Calculated properties

CsBrF (I4/mmm, #139) | PET-MAD-S 1.6 (machine-learned potential) | volume: 31 Å³/atom
CaZnIn (P31m, #157), Ag substitutional on Zn, on 1 of 9 sublattice sites | DFT-r2SCAN | substitution energy: 0.0 eV